Calculated properties

Formula; Symmetry; Case; Theory; Remark; Result
amorphous oxide with a metal composition of In:Ga:Zn = 1:3:2; -; "Ga atom (neighbours O at 1.80, 1.81, 1.85 and 1.91 Å; nearest metal Ga at 2.85 Å; 2.44 Å from the defect) at interstitial H (charge +1; as a hydroxyl; nearest metals Ga at 2.4 Å, Ga at 2.5 Å, Ga at 2.5 Å, Zn at 2.6 Å and In at 3.1 Å)"; HSE06 on r²SCAN geometries; "such values missed their lab check; a learned potential made the glass"; "⁷¹Ga C_Q -23.7 MHz; asymmetry parameter of the nuclear quadrupole interaction 0.78"
Mg in place of one Ni atom 3.4 Å below the ferromagnetic Ni(100) surface; -; -; RPBE on rescaled rev-vdW-DF2 geometries; the same calculation in rev-vdW-DF2 missed its lab check on pure metals; "substitution energy of Mg for Ni relative to solid Mg and ferromagnetic bulk Ni -0.12 eV; segregation energy E_seg with respect to the same type of site at a depth of 5.2 Å (negative if this site is favoured) 0.02 eV"
amorphous Al₂O₃ surface with F at an areal density of 7.2 atoms/nm²; -; C atom (bonded to H, O and 2 C) of intact adsorbed AlMe2(OiPr), at a coverage of 0.90/nm²; HSE06 ΔSCF on r²SCAN+rVV10 geometries; "not checked against measurements; one small patch, and a learned potential made the glass; the surface is metastable, as it has a lower form; a bond of the surface opens"; C 1s BE shift from gas-phase DMAI (reference atom: C bonded to H, O and 2 C) 0.89 eV
isolated Al adatom at the A-type step (square microfacet) of Mg(0001); -; -; r²SCAN+rVV10; "this method missed its lab check on metal adatoms; the adatom is metastable, as it's lower once it enters or rearranges the surface"; step-foot adsorption energy, E_ads = E(slab+atom) − E(slab) − E(atom) -3.320 eV
pristine β-Si₃N₄(0001); -; "band of the C-H stretch of CH3 bonded to Si (the higher in wavenumber of 2 such; one mode per cell) at the reacting site after the step SiMe3(NMe2) → SiMe3* + NMe2*, 1.5 nm² surface cell"; DFT-PBEsol; "such values missed their lab check in r2SCAN+rVV10; the product may have lower forms"; harmonic vibrational wavenumber ν̃ 3052 cm⁻¹
initial complex formed between SiH(CH₃)₃ and GeH₂ in the gas phase en route to the insertion product CH₃Si(CH₃)₂GeH₃; -; total electron spin 0; PW6B95-D3(BJ)//ωB97X-D3(BJ); not checked against measurements; H_rel (298 K, separated reactants as zero) -58.8 kJ mol⁻¹
Si-doped BAs (F-43m, 3.12% of B sites substituted, 1.1×10²¹ cm⁻³); -; periodic neutral impurities, r2SCAN lattice of the undoped host, spin-orbit coupling neglected; HSE06 on r²SCAN geometries; not checked against measurements; Fermi energy above the conduction band edge for jellium doping of the pure host to the same electron density 0.308 eV
orthorhombic HfO₂; Pca2₁; C–F defect pair (C_O–F_O), charge 0, spin 1/2, on the O site with 3 Hf at a mean 2.10 Å and the O site with 4 Hf at a mean 2.18 Å, about C1 symmetry, nucleus: Hf with 6 O at 2.04 to 2.29 Å and 1 C at 2.23 Å, 2.23 Å from the atom with the most spin; PBEsol on HSE06 geometries; "this charge is never the stable one; the electron may be partly the host's own; the isotropic part lacks core polarization"; "isotropic hyperfine coupling constant of ¹⁷⁷Hf 39.9 MHz; ¹⁷⁷Hf anisotropic hyperfine parameter b (A∥ = a + 2b) 6.14 MHz"
the aqueous equilibrium [Zn(C3H4N2)2(H2O)4]²⁺ ⇌ [Zn(C3H4N2)2(OH)(H2O)]⁺ + 2 H2O + H⁺; -; ligand, in any protonation state: imidazole; ωB97M-V/SMD//B3LYP-D4 with 12 explicit outer waters; "this method missed its lab check; the method's mean absolute error on like measurements is 1.6 log units"; "ionisation constant pKa at 25 °C 8.3; standard molar Gibbs energy of reaction at 25 °C 47.4 kJ mol⁻¹"
zinc-blende SiC; -; Fe on the Si site, overall spin moment 2 μB when the defect charge is +2, 1 μB when it is +1; DFT-r2SCAN; "the spin is unsure; one charge would lose its carrier to a band; such barriers missed their lab check, and real ones can be far lower"; "classical h⁺ capture barrier (CCD curve crossing, q_initial = +1) 0.05 eV; Marcus-theory energy barrier to hole capture, initial charge +1 0.05 eV"
hexagonal La₂O₃; -; F–vacancy defect pair (F_O–V_O), charge -3, spin 1, on the O site with 6 La at a mean 2.73 Å and the O site with 4 La at a mean 2.39 Å, about C1 symmetry, nucleus: O with 4 La at 2.36 to 2.45 Å, 5.97 Å from the atom with the most spin; r²SCAN on HSE06 geometries; "the ground state is unsure; the sign means little, as η is near 1"; ¹⁷O quadrupole coupling constant 0.38 MHz
HfO₂/SiO₂ bilayer on (110) silicon; -; "Hf atom (bonded to 6 O at 1.96 to 2.16 Å; 5.5 Å from the defect's centre; 1.4 Å into the amorphous HfO2 from the SiO2/HfO2 interface nearest the channel's lower face) at interstitial H (charge +1; 1.5 Å into the amorphous SiO2 from the Si/SiO2 interface at the channel's lower face) in a stack"; PBEsol ΔSCF on HSE06 geometries; "atoms' shifts narrowly missed their lab check; one small model of the interface; without the defect, a final state kept from drawing electrons into an empty level; a final state kept from drawing electrons into an empty level; the frozen core made Hf's shifts 21% too large in test molecules"; "change in the same atom's Hf 4f binding energy on introducing the defect 0.09 eV; Hf 4f core-level shift in the initial-state approximation, with respect to the same atom in the absence of the defect 0.10 eV; ΔE_B^final(Hf 4f), screening term only, vs. the same atom without the defect -0.01 eV"
first transition state in the aqueous cleavage of the Hf-O bond of Hf(OH)3-OZr(OH)3 (a cluster model of doped or mixed HfO2) by HF2⁻; -; "3 further explicit waters, etchant at 1 mol/L, a path on which the metal first binds the new group; at this point: Hf-F forms and H transfer"; B3LYP-D4/C-PCM; -; "d(Hf–O) for the bond to the leaving group 2.197 Å; imag. freq. (abs. value) 43 cm⁻¹; forming Hf–F bond distance 3.027 Å; attack angle relative to the bond to the leaving group 107 degrees"
pristine Cu(111); -; C atom (bonded to 3 H and Cl) of intact adsorbed CH3Cl, at a coverage of 1.14/nm²; RPBE ΔSCF on r²SCAN+rVV10 geometries; not checked against measurements; ΔBE(C 1s) vs. C bonded to 3 H and Cl in CH₃Cl(g) (adsorbate-free surface work function added) -2.12 eV
Rh(CH₂CHCH₂)(CO)₂(ad) → Rh(CH₂CHCH₂)(CO)(ad) + CO(ad) on RhSi(011) (MnP prototype, axis lengths b < a < c, Si-terminated) with Si precoverage 12.6 nm⁻²; -; supercell area of 1.58 nm²; harmonic transition-state theory on RPBE//rev-vdW-DF2; "the barrier may be too high, as the path starts above the reactants' lowest state; the search may have missed a lower arrangement of the layer; may be too fast, as any rise to the separated fragments isn't counted"; log10 of the reactive sticking coefficient at 300 °C -11.6
oxygen vacancy with incorporated fluorine near the interface between amorphous La₂O₃ and the amorphous SiO₂ beneath it; -; z = 0.3 Å into amorphous SiO₂, with z = 0 at interface 1; HISS; "one site in one model; not checked against measurements"; "detachment energy of fluorine as a free atom, with the charge state staying at +1 7.19 eV; detachment energy of fluorine as a free atom, with the charge state staying at 0 4.78 eV; E_bind of F (isolated-atom reference, positive = stable against loss of the atom), E_F at the amorphous La₂O₃ VBM 4.01 eV; binding energy of F relative to a free F atom (positive if bound), Fermi level at midgap of amorphous La₂O₃ 6.69 eV"